Q: What does r2SCAN+rVV10 give for monoclinic Rb$_{2}$(OH)Br [P2$_{1}$/m, #11]?
A: The computed band gap is 4.03 eV.